Computed values

r2SCAN+rVV10 gives a bilayer of ZrSSe (Se-Zr-S from the bottom) on GaSe with its upper layer shifted 5/12 of the cell's long diagonal from AbbA AbC stacking (letters read from the bottom, capitals for anions, all layers strained to one lattice, AbbA BcA stacking at 1/3) (remark: not checked against measurements) a stacking energy relative to AbbA BcA of 9.68 meV per unit cell, a vertical separation between the closest atomic planes of neighboring layers of 3.261 angstrom and an electrostatic potential of the top vacuum region relative to the bottom one of -21.0 mV.